Within r2SCAN+rVV10, Cs2GeSe3 (C2/m) is found to have an elastic shear modulus of 6.7 GPa, a tensile modulus of 17.5 GPa, a Poisson's coefficient ν of 0.31, a theoretical density of 4.31 g cm⁻³, a hydrostatic bulk modulus of 14.7 GPa and a universal anisotropy index (5G_V/G_R + K_V/K_R − 6) of 3.8. As measured, Cs2GeSe3 (monoclinic) has a density of 4.248 g/cm³ (X-ray density).